[PBEsol] face-centered cubic platinum, diffusion of Pt-site Cu via Pt vacancies, path: the lowest for long-range travel: migration barrier = 1.35 eV
[RPBE on r2SCAN geometries] molybdenum monocarbide (MoC) (P-6m2, No. 187), Co hopping between interstitial positions (remark: not checked against measurements): migration barrier (within the (001) plane) = 1.94 eV, upper bound on the migration barrier (in all three dimensions) = 4.03 eV, solution energy at the highest saddle (against bulk Co) = 7.07 eV
[r2SCAN] bixbyite indium oxide, Ge hopping between interstitial positions, path: the lowest for long-range travel, charge +4 (remark: depends on the cell's size; not checked against measurements): migration barrier = 1.22 eV
[PBEsol on r2SCAN geometries] titanium carbide (TiC) (Fm-3m, No. 225), vacancy-mediated Ag diffusion, substituting for Ti, as a complex with a vacant Ti site (remark: not checked against measurements; a lower path may be missing; activation energies built on it missed their lab check): migration barrier (in all three dimensions) = 5.88 eV, top of the highest hop in which the guest moves (above the lowest guest-vacancy pair) = 5.88 eV
[r2SCAN+rVV10] diffusion of the Al vacancy in bulk θ-CuAl2 (remark: the same calculation in r2SCAN missed its lab check): migration barrier = 0.56 eV
[optB86b-vdW on r2SCAN geometries] ruthenium aluminide (RuAl) (Pm-3m, No. 221), vacancy-mediated Mn diffusion, substituting for Al, as a complex with a vacant Al site (remark: not checked against measurements; activation energies built on it missed their lab check): migration barrier (in all three dimensions) = 3.92 eV, top of the highest hop in which the guest moves (above the lowest guest-vacancy pair) = 3.92 eV
[PBEsol on r2SCAN geometries] dimolybdenum nitride (Mo2N) (I41/amd, No. 141), Cu hopping between interstitial positions (remark: not checked against measurements; the host's order may not be its lowest; the perfect host can distort, which makes this less sure; a lower, rearranged form of the interstitial may be missing): migration barrier (in all three dimensions) = 2.39 eV, solution energy at the highest saddle (against bulk Cu) = 5.35 eV
[r2SCAN] wurtzite GaN (P63mc), P migration by the interstitial mechanism, path: the lowest for long-range travel within one plane, charge +3 (remark: not checked against measurements): migration barrier = 1.04 eV, migration volume (positive if pressure raises the barrier) = 2.2 Å³, slope of the migration barrier with tensile biaxial strain in the (001) plane = -267 meV/%, slope of the migration barrier with tensile strain under uniaxial stress along [100] (minimum over orientations) = -157 meV/%, slope of the migration barrier with tensile strain under uniaxial stress along [100] (maximum over orientations) = -50 meV/%
[r2SCAN] the Lu adatom on Lu-terminated CrB-type LuSi(010), ideal cut, lowest-energy termination (remark: this method missed its lab check on pure metals' adatoms; uses lower magnetic states in which it wasn't relaxed; this ideal face wouldn't be stable in equilibrium): migration barrier (along [001]) = 0.50 eV, activation energy of diffusion, formation plus migration (along [001], stoichiometric crystal at 300 °C) = 2.88 eV, migration barrier (across [001]) = 1.04 eV, activation energy of diffusion, formation plus migration (across [001], stoichiometric crystal at 300 °C) = 3.42 eV
[RPBE on r2SCAN geometries] Ta4N3 (I4/mmm, No. 139), Ru hopping between interstitial positions, ordered alloy (remark: not checked against measurements; a lower path may be missing): migration barrier (within the (001) plane) = 2.62 eV, migration barrier (in all three dimensions) = 3.16 eV, solution energy at the highest saddle (against bulk Ru) = 8.33 eV
[r2SCAN] diffusion of the Si vacancy along the (211) twin boundary in C11b WSi2 (remark: not checked against measurements): migration barrier (along [1-20]) = 0.81 eV, migration barrier (along [21-5]) = 0.81 eV, migration barrier in the easiest direction minus the bulk's = 0.12 eV, migration barrier in the easiest direction minus the bulk's, plus the segregation energy = -0.86 eV
[PBEsol] single vacancy at the (100) surface of face-centered cubic rhodium, ideal, unreconstructed surface (remark: the same calculation in r2SCAN missed its lab check on pure metals' adatoms): migration barrier = 1.17 eV, activation energy of diffusion, formation plus migration = 1.93 eV